First-principles data

compound; symmetry; functional; average DOS within approximately ±0.4 eV of the Fermi level [states/eV per atom]
Ni₃InN; Pm-3m; r2SCAN; 0.392